Calculations on the gas-phase reaction Mn(MeCp)(CO)3 → Mn(CO)3 + MeCp with PBE0-D3(BJ) yield a d_min(Mn-C) to the leaving ligand in the reactant of 2.124 Å, a longest Mn-C bond length to the leaving ligand in the reactant of 2.151 Å, an overall Wiberg-Mayer bond order between the leaving ligand and the rest of the complex of 1.24, a Σq_Bader over the atoms of the leaving ligand, reactant state of -0.23 e and an electronic dissociation energy to unrelaxed fragments of 581 kJ mol⁻¹. With PBE0-D3(BJ), we obtain for the gas-phase reaction Mn(MeCp)2 → Mn(MeCp) + MeCp (remark: a ground state's spin is unsure) a d_min(Mn-C) to the leaving ligand in the reactant of 2.069 Å, a longest Mn-C bond length to the leaving ligand in the reactant of 2.167 Å, an overall Wiberg-Mayer bond order between the leaving ligand and the rest of the complex of 1.44, a Σq_Bader over the atoms of the leaving ligand, reactant state of -0.47 e and an electronic dissociation energy to unrelaxed fragments of 359 kJ mol⁻¹.